Task: estimate the PBE0 result for Lu3TaO7 in C2221.
Answer: volume 12.8 Å^3/atom

Q: What does r2SCAN meta-GGA give for Ru3CoSc4 in I4/mmm, #139?
A: The bulk modulus B0 is 131 GPa.

Task: estimate the HSE06, as a correction to r2SCAN+rVV10 result for Al2Mg2Po5 (0001) in P-3m1, #164.
Answer: HSE06 depth of the valence band maximum below the vacuum level 4.35 eV and electron affinity (EA) from the HSE06 hybrid functional 4.09 eV

Q: What does r2SCAN meta-GGA give for Sn2PtHf6 (21-31) in P-62m, #189?
A: The surface energy is 1.92 J m-2.

Task: estimate the r2SCAN meta-GGA result for srilankite Ti2ZrO6.
Answer: volume 10.5 Å^3/atom

Task: estimate the HSE06 hybrid DFT result for Cs2GeTe3 in Cmc21, #36.
Answer: calculated direct band gap 1.96 eV

Q: What does r2SCAN meta-GGA give for CrB-type NiB (130) (treated as non-magnetic)?
A: The surface energy is 1.98 J m-2.

Task: estimate the r2SCAN meta-GGA result for Ta as a dilute alloying solute in Ti8CN7 in Fm-3m, #225.
Answer: enthalpy of solution of Ta -0.82 eV, tantalum solution energy E_sol at saturation 0.61 eV and volume change per Ta solute atom 2.7 Å3

Q: What does DD-r2SCANH with spin-orbit coupling give for W2InLiO8 in C2/c, #15?
A: The calculated bandgap energy is 5.48 eV.

Task: estimate the r2SCAN+rVV10 result for LiGe3AsTe5 in R3m, #160.
Answer: magnetic moment per atom 0.00 μB/atom

Task: estimate the r2SCAN+rVV10 result for Cd16CTe16 in C2, #5 (treated as non-magnetic).
Answer: volume 33.7 Å^3/atom

Q: What does DD-r2SCANH with spin-orbit coupling give for Y4Al2O9 in P21/c?
A: The DD-r2SCANH minimum direct gap minus fundamental gap is 0.06 eV.